Simulation summary

| formula | system | theory | remark | binding energy of the Ir 4f7/2 photoemission line (zero at the Fermi level, calibrated using one measured line) [eV] | Ir 4f7/2 binding energy shift relative to the substrate peak [eV] |
|---|---|---|---|---|---|
| clean Ir(111) surface | surface Ir atom (bonded to 9 Ir, and to Cl and Hf of the adsorbate; 0.1 Å above the adsorbate-free surface's top heavy atom) beside the adsorbed product of the step HfCl4 → HfCl3* + Cl*, coverage 0.98 per nm² | PBEsol ΔSCF on r²SCAN+rVV10 geometries | its lab check passed, but had no case like this; the product may have lower forms | 60.48 | -0.33 |